DFT results

| Formula | Space group | System | Method | Remark | Result | experimental value |
|---|---|---|---|---|---|---|
| Fe5CuSe6 | No. 148 | (0001) biaxial strain, ε = +0.5% | DFT-PBE | - | mean atomic volume 16 Å3/atom | - |
| AlB3N4 | No. 44 | pressure: 4.5 GPa | DFT (LDA) | doubtful | electron effective mass m* 1.68 m_e | - |
| lonsdaleite germanium | - | (10-10) biaxial strain, ε = +3.6% | DFT-PBE | - | wavenumber of the lowest-lying optical phonon at the Brillouin zone centre (negative if imaginary) 55.43 cm-1 | - |
| WMo3S8 | No. 187 | +0.75% [11-20] uniaxial strain | DFT (LDA) | - | mh* (harmonic average over directions) 0.709 m_e | - |
| TaMo3As4 | No. 25 | - | r²SCAN+rVV10 | - | D(E) averaged from about 0.4 eV below to about 0.4 eV above EF 0.469 states/eV per atom | - |
| NbTi5C2N2 | No. 5 | - | MACE-MPA-0 (machine-learned potential) | - | formation energy from the elements -1.1 eV/atom | - |
| WTiS2Te2 | No. 187 | - | PBE+D3(BJ) | - | ρ 7.349 g/cm^3; mean nearest-neighbour distance 2.583 Å; unit-cell edge length a 3.404 Å; unit cell dimension c 12.41 Å; ⟨dNN⟩ (Ti site, 6-fold coordination) 2.455 Å | - |
| cubic Laves phase LaNi2 | - | (001) biaxial strain, ε = -4.5% | DFT-PBEsol | - | D(E) averaged from about 0.2 eV below to about 0.2 eV above EF 0.587 states/eV per atom; strain-induced change in total energy 30.97 meV per atom; average in-plane stress (σxx + σyy)/2 (tensile > 0) -7.633 GPa | - |
| InHgH2O2 | No. 5 | - | DFT-PBEsol | - | D(E) averaged from about 0.2 eV below to about 0.2 eV above EF 0.166 states/eV per atom | - |
| AgSeVO5 | No. 57 | - | DFT-PBEsol | - | mean atomic volume 13 Å3/atom | - |
| GaSc2AlB2N6 | No. 8 | -1% [100] uniaxial strain | PET-MAD-S 1.6 (machine-learned potential) | - | strain-induced change in total energy 0.564 meV per atom; uniaxial stress σ (positive in tension) -1.738 GPa | - |
| CaSrTi2O6 | No. 123 | - | LAK | doubtful: it includes the strain energy of another functional's geometry | formation energy from the elements -3.5 eV/atom | - |
| NbW2Mo | No. 10 | (001) biaxial strain, ε = -1% | SevenNet-0 (machine-learned potential) | - | mean atomic volume 16 Å3/atom | - |
| SnCd3Zn3Se7 | No. 160 | - | DFT-PBEsol | - | mean atomic volume 26 Å3/atom | - |
| TiSiC2 | No. 186 | - | optB88-vdW | doubtful: it includes the strain energy of another functional's geometry | formation energy from the elements -0.2 eV/atom | - |
| Al2PAs | No. 6 | - | PET-OMat-S (machine-learned potential) | - | wavenumber of the lowest-lying optical phonon at the Brillouin zone centre (negative if imaginary) 68.81 cm-1 | - |
| rhombohedral boron carbide | No. 166 | - | revPBE | - | formation energy from the elements 0.0 eV/atom | formation enthalpy = -17.1 kcal/mol (298 K) |
| NiBrI | No. 160 | (0001) biaxial strain, ε = -2% | rev-vdW-DF2 | - | unit-cell edge length a 3.721 Å; unit cell dimension c 18.60 Å; ρ 5.930 g/cm^3; mean nearest-neighbour distance 2.596 Å; smallest first-neighbour distance of nickel 2.565 Å; maximum distance from Ni to its first-shell neighbors 2.658 Å | - |
| NaMgAs | No. 129 | (001) biaxial strain, ε = -1.5% | PBE0 | - | calculated energy gap 2.5 eV | - |
| Al6Se5S | No. 8 | - | HSE06@PBE | - | calculated energy gap 1.9 eV | - |
| boron nitride | No. 216 | - | PBE0@PBE | - | calculated energy gap 6.5 eV | band gap = 6.4 eV (cubic) |
| SrSn3 | No. 221 | in the SrPb3 lattice | DFT-PBE | - | bulk elastic modulus 25 GPa | - |
| Sn3CuO4 | No. 99 | (100) biaxial strain, ε = -2.4% | PBE+D3(BJ) | - | magnetic moment 0.1 Bohr magnetons per atom | - |
| Sc2Os2O7 | No. 227 | - | SevenNet-0 (machine-learned potential) | - | mean atomic volume 11 Å3/atom | - |